DFT results

| Compound | Symmetry | Case | experimental value | Theory | Remark | Result |
|---|---|---|---|---|---|---|
| Ag₂SrI₄ | C2/m | - | - | DFT-LDA | - | average electron effective mass 0.27 m_0 |
| Ba2PbSrO4 | P4/mmm | - | - | r²SCAN | doubtful: the cell and its end members may not have kept one structure | alloy formation enthalpy from the Pm-3m parent compounds Ba₃SrO₄ and Pb₃SrO₄ -12.68 meV/atom |
| rhombohedral bismuth ferrite | R3c | uniaxial strain ε = -1% along [0001] | BiFeO3 (perovskite): saturation moment per atom 0.01 μB (in a saturating field, 5 K, weak ferromagnetism of canted antiferromagnet, epitaxial film, SQUID magnetometry) | PBEsol+SOC | - | magnetization M 0.00 μB/atom |
| In2NAs | P3m1 | - | - | DFT-LDA | - | density of electronic states g(E) within roughly 0.2 eV on either side of the Fermi level 0.193 states/eV per atom; average Fermi velocity 3.593 10⁵ m/s |